With RPBE, we obtain for Ag interface diffusion at the Cu(111) ∥ β-Si₃N₄(0001) CSL interface (lattices matched 9:1 by surface cells, in-plane rotation 0°, Si₃N₄ lattice strained to fit by -0.3% and -0.3%) (remark: the same calculation in r2SCAN missed its lab check; an idealized interface) a relative energy of substitutional Ag, referenced to the most stable Ag state there of 0.00 eV, an energy of the Ag_Cu–V_Cu pair relative to the most stable Ag state there of 0.39 eV and an energy penalty for Ag as an interstitial or interstitialcy relative to its most stable state there of 0.31 eV.